Calculated properties

crystal & symmetry & theory & average volume per atom [Å3/atom] \\
\hline
Na$_{2}$MgSbBr & P4/nmm & optB86b-vdW & 27.6 \\